We ran r2SCAN+rVV10 on Ga2 Mg1 Te4 [No. 111] (300 K) and found that its median speed (heat carriers along the worst direction) is 1.2 km/s and its median lifetime (heat carriers along the worst direction) is 44 ps.
We ran DFT (r2SCAN) on Eu1 Hf1 S3 [No. 62] and found that its mean phonon frequency (Eu) is 81 cm-1, its mean phonon frequency (Hf) is 112 cm-1 and its mean phonon frequency (S) is 231 cm-1.